DFT results

PBEsol predicts that Bi1 Ge2 Sb1 Te5 [#8] has an E_f of -0.08 eV per atom.
PBE predicts that a neutral O vacancy (next to 2 Zr) in HfZrO4 [P-4m2] (24-atom cell) has a calculated largest Eg near the Fermi energy of 2.787 eV and a calculated HOMO-LUMO gap of 1.084 eV.
r2SCAN gives substitutional zinc on the aluminum site (Zn_Al) (site 3 of 5) in ordered AlP0.4As0.6 [#160] (substitution level 1/15) a ΔE_sub of 1.46 eV.
PBEsol predicts that the (11-20) surface plane of Al1 Ga1 P1 Sb1 [#160] (8.3 Å slab) (remark: doubtful: it includes the strain energy of another functional's geometry) has a surface energy per unit area of 0.62 J m-2.
r2SCAN gives the (100) surface plane of Co1 Fe1 [#65] (5.6 Å slab) a density of states within about 0.2 eV of the Fermi energy of 0.613 states/eV per atom, a spin polarization ratio near the Fermi energy of -54.23 % and a maximum local spin moment of 3.158 μ_B.
r2SCAN gives Cu5 Ni2 [#12] a V/N of 11.1 A^3/atom.
PBE0@PBE predicts that the (010) surface of LaTaO4 [P2/c] (5.7 Å film) has an electron affinity χ of 1.24 eV.
optB88-vdW predicts that Ge2BiSb3Te5Se3 [Cm] (remark: doubtful: it includes the strain energy of another functional's geometry) has a mixing enthalpy with respect to Cm Ge2BiSb3Te8 and Cm Ge2BiSb3Se8 of 10.47 meV per atom.
HSEsol predicts that the (11-20) surface of CdHgSSe [R3m] (8.5 Å film) has an electron affinity χ of 4.42 eV.
PBEsol gives the (010) surface of Ti2SiGe [Cmmm] (8.6 Å film) a calculated band-gap energy of 0.00 eV.
PBE predicts that the (10-10) surface of HfNbC2 [R-3m] (3.7 Å film) (remark: doubtful: it includes the strain energy of another functional's geometry) has a surface energy per unit area of 2.83 J m-2.
r2SCAN+rVV10 predicts that Cs2TiCl3Br3 [R3m] has an E_f of -2.10 eV per atom.
PBE gives the (110) surface of ZrTiGe2Si2 [F222] (8.8 Å film) a mean nearest-neighbor separation of 2.568 Å, a slab thickness d between the centres of the outermost atoms of 8.004 Å and a minimum interatomic distance of 2.427 Å.
PBEsol gives the (110) surface plane of chalcopyrite MgSiN2 (8.1 Å slab) a surface energy per unit area of 2.20 J m-2.
LAK predicts that Ge3 Si2 Sn1 [#31] (remark: doubtful: it includes the strain energy of another functional's geometry) has an E_f of 0.10 eV per atom.
r2SCAN+D3(BJ) predicts that substitutional bromine on the chlorine site (Br_Cl) in SiS2-type BeCl2 (substitution level 1/20) has an a-axis lattice constant of 5.204 Å, a b of 9.789 Å, a c-axis length of 5.218 Å, a ⟨d⟩ from the doped site to its 2 NNs of 2.183 Å and a relative change in volume per atom of 1.355 %.
PBE gives the (110) surface of MoCoSi [F-43m] (3.9 Å film) a total magnetic moment per atom of 0.07 μB/atom.
PBE gives Ta substituting for V in VFeCoGe [F-43m] (1 in 8) an a-axis lattice constant of 5.773 Å, a ⟨d⟩ from the doped site to its 8 NNs of 2.539 Å and a relative change in volume per atom of 1.429 %.
optB88-vdW gives Al5GaSb2As4 [P3m1] (remark: doubtful: the gap is so narrow that the bands may be inverted) a me* of 0.08 m_0.
r2SCAN gives the (001) surface plane of rock salt PbSe [#225] (9.3 Å slab) a surface energy per unit area of 0.28 J m-2.
AM05 predicts that Cu2 I1 N1 [#119] has a density of states within about 0.2 eV of the Fermi energy of 0.669 states/eV per atom and an average Fermi velocity of 3.501 10⁵ m/s.
r2SCAN gives Hf3Ru2 [P-3] a density of states within about 0.4 eV of the Fermi energy of 0.725 states/eV per atom.
PBE predicts that Hf1 Mg1 O3 [#161] has a mean electronic dielectric constant ε∞ of 4.048, a long-wavelength index of refraction (isotropic average) of 2.012 and an optical birefringence (extraordinary minus ordinary) of -0.021.
PET-OMAD-S (machine-learned potential) predicts that the (0001) surface of C40 TaSi2 [P6422] (4.4 Å film) has a surface energy per unit area of 2.22 J m-2.